Simulation summary

Calculations on amorphous indium gallium zinc oxide (In:Ga:Zn = 2:1:2 in atomic ratio) with interstitial hydrogen (161-atom sample no. 2) with HSE06 + transition-state theory with r2SCAN prefactors (remark: a learned potential made the glass; the activation energy is too high, to judge by measurements) yield an Arrhenius pre-exponential of the diffusivity as log10(D0 in cm²/s), q = +1, T = 100–400 °C of -0.6.